## Ra5IrBr5 (C2/m)
r²SCAN+rVV10 results
nearest-neighbour Ra–Ir distance: 2.96 Å
nearest-neighbour Ra–Br distance: 3.36 Å

## Sb$_{2}$OS$_{2}$ (antimony oxysulfide) (P4/nmm, tetragonal)
r²SCAN+rVV10 results
nearest-neighbour Sb–O distance: 2.27 Å
nearest-neighbour Sb–S distance: 2.41 Å

## Mg$_{3}$Cu$_{2}$Al (Fd$\bar{3}$m, cubic)
r2SCAN results
nearest-neighbour Cu–Al distance: 2.51 Å
nearest-neighbour Mg–Cu distance: 2.80 Å

## TlSrPuCl6 (P-31c)
r²SCAN+rVV10 results
nearest-neighbour Pu–Cl distance: 2.73 Å
nearest-neighbour Sr–Cl distance: 2.89 Å
nearest-neighbour Tl–Cl distance: 3.17 Å

## TiNiPtAl (F$\bar{4}$3m, cubic)
r2SCAN results
nearest-neighbour Ni–Al distance: 2.62 Å
nearest-neighbour Ti–Ni distance: 2.62 Å
nearest-neighbour Ti–Pt distance: 2.62 Å

## Cu$_{2}$In$_{3}$Ga$_{9}$ (Immm, orthorhombic)
r2SCAN results
nearest-neighbour Cu–Ga distance: 2.55 Å
shortest Ga–Ga bond length: 2.63 Å
nearest-neighbour In–Ga distance: 2.97 Å

## KAgBaCl$_{4}$ (P2$_{1}$/m, monoclinic)
r²SCAN+rVV10 results
nearest-neighbour Ag–Cl distance: 2.46 Å
nearest-neighbour Ba–Cl distance: 3.06 Å
nearest-neighbour K–Cl distance: 3.08 Å

## Zr$_{3}$Sn$_{2}$S$_{8}$ (C2/m, monoclinic)
r²SCAN+rVV10 results
nearest-neighbour Zr–S distance: 2.50 Å
nearest-neighbour Sn–S distance: 2.74 Å

## Sr$_{3}$YFe$_{2}$O$_{8}$ (Cm, monoclinic)
r²SCAN+U results
nearest-neighbour Fe–O distance: 1.86 Å
nearest-neighbour Y–O distance: 2.16 Å
nearest-neighbour Sr–O distance: 2.39 Å

## Mg$_{2}$AlTaN$_{4}$ (Pmn2$_{1}$, orthorhombic)
r2SCAN results
nearest-neighbour Al–N distance: 1.89 Å
nearest-neighbour Ta–N distance: 1.93 Å
nearest-neighbour Mg–N distance: 2.06 Å

## vacancy-ordered double perovskite cesium tellurium chloride (Fm$\bar{3}$m, cubic)
r²SCAN+rVV10 results
nearest-neighbour Te–Cl distance: 2.55 Å
nearest-neighbour Cs–Cl distance: 3.67 Å

## FrCeS$_{2}$ (R$\bar{3}$m, rhombohedral)
r²SCAN+rVV10 results
nearest-neighbour Ce–S distance: 2.88 Å
nearest-neighbour Fr–S distance: 3.58 Å